Calculated properties

Within PBEsol ΔSCF on r2SCAN+rVV10 geometries, a C atom (in CH3O; bonded to 3 H and O) of reacted MeOH (split into CH3O (on Al) and H (on N)) on bare AlN(10-10) (coverage 1.08 per nm²) (remark: its lab check passed, but had no case like this; other products may be lower) is found to have a C 1s core-level binding energy (CLBE, from the surface's pre-adsorption vacuum level, aligned to one measured peak) of 290.38 eV.

Within DFT (PBEsol), Ta$_{3}$S$_{2}$ (Aem2) (structure optimized with r2SCAN, axes chosen so that b > a > c) (remark: its Fermi surface is small, so slight doping could change this greatly) is found to have a Sharvin conductance per unit area through the (001) plane of 0.0381 ×10¹⁵ S/m², a Sharvin conductance per unit area through the (100) plane of 0.0417 ×10¹⁵ S/m², a Sharvin conductance per unit area through the (010) plane of 0.0182 ×10¹⁵ S/m², a Sharvin conductance per unit area through the (110) plane of 0.0390 ×10¹⁵ S/m², a Sharvin conductance per unit area through the (101) plane of 0.0411 ×10¹⁵ S/m² and a Sharvin conductance per unit area through the (011) plane of 0.0368 ×10¹⁵ S/m².

An O atom (bonded to 2 In and 1 Zn; to 3 In and 1 Zn without the defect; 3.16 Å from the defect) at interstitial H (charge -1; as a hydroxyl; nearest metals Zn at 2.5 Å, Ga at 2.6 Å, Zn at 2.6 Å, Zn at 2.6 Å and In at 2.7 Å) in amorphous InGaZnO_x (In/Ga/Zn molar ratio 3/1/2) was studied in HSE06 on r2SCAN geometries (remark: such values missed their lab check; a learned potential made the glass; it may ionize in a larger cell; metals trap two of the electrons, and in HSE06 such forms are almost never as stable as charge +1; includes a lasting rearrangement of the glass), where its nuclear quadrupole coupling constant C_Q of ¹⁷O equals 6.03 MHz.

cubic (zinc blende) AlN with 4.17% cation substitution by Be and 4.17% anion substitution by O (relaxed lattice parameters and positions (zero stress), one Al$_{46}$Be$_{2}$N$_{46}$O$_{2}$ SQS, no configurational averaging) was studied in r2SCAN+rVV10 (remark: not checked against measurements), where its a equals 4.352 Å.

Within detailed balance with unit sticking on optB88-vdW//rev-vdW-DF2, SiClI3 adsorbed on Si-terminated hexagonal MoSi2(10-11) (remark: the same calculation in rev-vdW-DF2 missed its lab check on binding energies) is found to have a log10(k$_{des}$/s⁻¹) at 200 °C of 9.1, a log10(k$_{des}$/s⁻¹) at 300 °C of 10.4 and a log10(k$_{des}$/s⁻¹) at 400 °C of 11.4.

Within HSE06-D3//r2SCAN+rVV10, atomic F adsorbed on fluorinated bixbyite In2O3(111), with 3.4 bridging F per nm² (coverage 0.56 per nm²) (remark: not checked against measurements; the program warned about an electronic state; a self-trapped state could be lower; the gap nearly closes, so it's sensitive to the cell and method) is found to have an energy of adsorption, negative when adsorption is favorable of -1.37 eV and an adsorption energy referenced to half a gas-phase F$_{2}$ molecule of -0.59 eV.

the gas-phase dissociative electron attachment e⁻ + VO(OiPr)2 → V(OiPr)2⁻ + O was studied in B2GP-PLYP-D3(BJ)//ωB97X-D3(BJ) (remark: not checked against measurements; spin-contaminated), where its 0 K thermochemical limit for the reaction equals 6.24 eV.

Within HSE06 on r2SCAN geometries, a Zn atom (bonded to 4 O; 2.80 Å from the defect) at interstitial H (charge +1; as a hydroxyl; nearest metals Ga at 2.4 Å, In at 2.4 Å, In at 2.7 Å, Zn at 2.8 Å and Zn at 3.0 Å) in amorphous InGaZnO_x (In/Ga/Zn molar ratio 2/1/2) (remark: such values missed their lab check; a learned potential made the glass) is found to have a ⁶⁷Zn NQCC (C_Q) of -13.5 MHz.